Within DFT-r2SCAN, PdPt7Te12 (space group Pm) (remark: doubtful: it includes the strain energy of another functional's geometry) is found to have an energy of mixing from Pt2Te3 and Pd2Te3 in the R-3m structure of 5.820 meV/atom.